When the Sr-La-Pd-Au compound SrLaPd6Au4 (space group Immm, No. 71) is calculated with DFT-LDA (remark: doubtful: it includes the strain energy of another functional's geometry), the energy relative to the composition-weighted average of SrPd3Au2 and LaPd3Au2 in their P6/mmm forms is -5.894 meV per atom.